Calculated properties

As measured, unstrained MnS (α, Fm-3m) has a density of 4.053 g/cm³ (299 K, synthetic, X-ray lattice constant).
Q: What does PBEsol give for orthorhombic MnS in Cmc2₁ (+0.5% uniaxial strain along [001])?
A: The a is 3.809 Å, the cell parameter along the b axis is 6.400 Å, the lattice constant c is 6.353 Å, the ρ is 3.731 g cm⁻³, the average nearest-neighbour interatomic distance is 2.315 Å and the shortest bond length from Mn to its first coordination sphere is 2.315 Å.